Computed values

The neutral W_Ta defect (12-fold site) in Ta₂NbW₅ intermetallic in Pmm2 (supercell of 32 atoms) was studied in DFT (r2SCAN), where its electronic DOS in a window of about ±0.4 eV centered on the Fermi energy equals 0.717 states/eV per atom.
Within hybrid DFT (HSE06), the neutral Va_Bi defect (next to 8 Bi and 4 La) in CaLaBi₆ intermetallic in P4/mmm (supercell of 32 atoms) is found to have an electronic DOS in a window of about ±0.4 eV centered on the Fermi energy of 0.500 states/eV per atom.
Within DFT-LDA, the strontium rhodium nitride Sr₃RhN₃ in P6₃/m is found to have an electronic DOS in a window of about ±0.4 eV centered on the Fermi energy of 0.632 states/eV per atom.
LaOs2GaCuC in P4mm was studied in r2SCAN+SOC, where its electronic DOS in a window of about ±0.4 eV centered on the Fermi energy equals 0.428 states/eV per atom.
Within r2SCAN+rVV10, the Pb_Ga defect in Co₇Ga intermetallic in Fm3̄m (1 out of 4) is found to have an electronic DOS in a window of about ±0.4 eV centered on the Fermi energy of 0.768 states/eV per atom, a spin polarization ratio near the Fermi energy of -62.19 %, a total spin magnetic moment of the cell of 47.49 μ_B and a highest spin moment of any atom of 1.918 μ_B.
A neutral Ta-on-Nb antisite (site 1 of 5) in TaNb7AsP7 in P2 (32-atom cell) was studied in DFT (r2SCAN), where its electronic DOS in a window of about ±0.4 eV centered on the Fermi energy equals 0.219 states/eV per atom.
The Si_Ga defect (site 1 of 5) in SrZn₃Ga₉ intermetallic in C2/m (11.1% Si doping) was studied in DFT (r2SCAN), where its electronic DOS in a window of about ±0.4 eV centered on the Fermi energy equals 0.322 states/eV per atom.
Within MS-PBEl, YTiPd₆ intermetallic in Pmm2 is found to have an electronic DOS in a window of about ±0.4 eV centered on the Fermi energy of 0.485 states/eV per atom.
The Sc_Ti defect in TiV₅ intermetallic in C2/m (1 out of 4) was studied in MS-PBEl, where its electronic DOS in a window of about ±0.4 eV centered on the Fermi energy equals 1.525 states/eV per atom.
Within DFT (PBEsol), the neutral Va_Mg defect in MgSc₂Mn intermetallic in P4/mmm (supercell of 32 atoms) is found to have an electronic DOS in a window of about ±0.4 eV centered on the Fermi energy of 1.008 states/eV per atom, a spin polarization ratio near the Fermi energy of -40.87 %, a total spin magnetic moment of the cell of 6.696 μ_B and a highest spin moment of any atom of 1.277 μ_B.
A neutral Au vacancy in ZrAuAl2 in P4/mmm (32-atom cell) was studied in hybrid DFT (HSE06), where its electronic DOS in a window of about ±0.4 eV centered on the Fermi energy equals 0.370 states/eV per atom.
Sb substituting for Mn in MnCo2Sn in Fm-3m (1 in 8) was studied in BEEF-vdW, where its electronic DOS in a window of about ±0.4 eV centered on the Fermi energy equals 0.371 states/eV per atom, its spin polarization ratio near the Fermi energy equals 47.45 %, its total spin magnetic moment of the cell equals 38.09 μ_B and its highest spin moment of any atom equals 3.284 μ_B.